With DFT-r2SCAN, we obtain for the (110) surface of FeCo4Al5 (P4/mmm) (8.0 Å film) (remark: doubtful) a work function of 4.83 eV.
Calculations on the (100) facet of tetragonal Co2B (I4/mcm, no. 140) (9.8 Å film) with vdW-DF2 yield a work function of 4.17 eV.
Calculations on the (010) surface of CoNi2Se4 (C2/m) (3.6 Å film) with DFT-r2SCAN yield a work function of 4.99 eV.
Calculations on a (100)-oriented slab of YTe2 (about 11 Å thick, with Se for the outermost Te) with DFT-r2SCAN yield a work function of 5.85 eV.
With HISS, we obtain for a (001)-oriented slab of Au2Ag3Zn6 (about 10 Å thick (on the ordered crystal's own axes), with Cu for the outermost Au) a work function of 4.37 eV.
With DFT-r2SCAN, we obtain for the (001) facet of orthorhombic Ta6WMo5 (Immm, no. 71) (6.8 Å film) a work function of 4.72 eV.
Calculations on the (11-20) surface of Cu2SnP2 (P-3m1) (5.7 Å film) with DFT-HSE06 yield a work function of 4.62 eV.
Calculations on a (100)-oriented slab of FeIrB (about 8 Å thick (on the ordered crystal's own axes), with Ru for the outermost Fe) with DFT-PBEsol yield a work function of 5.05 eV.
With DFT (LDA), we obtain for the (100) facet of tetragonal CaPtPdGa2 (P4/nmm, no. 129) (4.1 Å film) a work function of 3.77 eV.
Calculations on the (110) facet of tetragonal MgZrZn2 (P4/mmm, no. 123) (4.4 Å film) with DFT (LDA) yield a work function of 3.11 eV.
Calculations on a (10-10)-oriented slab of Hf2Co3Ge (about 9 Å thick (on the ordered crystal's own axes), with Cu for the outermost Co) with DFT-HSE06 yield a work function of 4.21 eV.
With DFT-r2SCAN, we obtain for the (101) facet of tetragonal HfTa5Mo4 (P4/mmm, no. 123) (12.6 Å film) a work function of 3.73 eV.
With DFT-HSE06, we obtain for the (110) facet of tetragonal Mg5Ni (P4/mmm, no. 123) (8.8 Å film) a work function of 3.66 eV.
With HISS, we obtain for the (001) facet of monoclinic In6GaBi2 (C2/m, no. 12) (7.9 Å film) a work function of 3.81 eV.
Calculations on the (100) facet of tetragonal Ru5Pt4 (I4/mmm, no. 139) (8.1 Å film) with r2SCAN+SOC yield a work function of 4.63 eV.
With DFT-HSE06, we obtain for a (10-10)-oriented slab of Zr6CO2 (about 15 Å thick (on the ordered crystal's own axes), with Se for the outermost O) a work function of 3.59 eV.
Calculations on a (110)-oriented slab of CuAl5 (about 9 Å thick ({111} on the underlying cubic axes), with In for the outermost Al) with HSEsol yield a work function of 4.13 eV.
With BEEF-vdW, we obtain for the (11-20) facet of hexagonal Mg4Pd2GaAl (P-6m2, no. 187) (10.9 Å film) a work function of 4.35 eV.
With r2SCAN+rVV10, we obtain for the (100) surface of Pd6ZnSi (I4/mmm) (8.1 Å film) a work function of 4.92 eV.
Calculations on the (101) facet of tetragonal U3Si (9.7 Å film) with MS-B86bl yield a work function of 3.42 eV.
With r2SCAN+rVV10, we obtain for a sheet of RuI3 (R-3) (2 layers) a work function of 5.57 eV.
Calculations on the (010) surface of Sc5Bi (Cmmm) (7.0 Å film) with r2SCAN+SOC yield a work function of 3.67 eV.
Calculations on the (010) facet of orthorhombic BaMgAl2Si (Imm2, no. 44) (9.2 Å film) with SCAN+rVV10 yield a work function of 3.38 eV.
With DFT-HSE06, we obtain for a (10-10)-oriented slab of Ti3In3Al2 (about 13 Å thick (on the ordered crystal's own axes), with Rh for the outermost Al) a work function of 4.19 eV.